Simulation summary

ZnCuAs₂O₇ in P2₁/c
functional: r2SCAN+U
average net Bader charge per Cu atom: 1.33 e
average net Bader charge per Zn atom: 1.46 e
average net Bader charge per As atom: 2.87 e
average net Bader charge per O atom: -1.22 e